Compound & Symmetry & Case & Theory & Remark & Result \\
\hline
I$_{3}$K$_{2}$Rb & P$\bar{3}$m1, No. 164 & (10$\bar{1}$0) surface plane, 13.1 Å thin film & WC & - & EA 1.55 eV \\
BeAs2 & P21/c & neutral As interstitial, 48-atom cell, As-rich & DFT (LDA) & doubtful: it includes the strain energy of another functional's geometry & E$_{f}$ 2.26 eV \\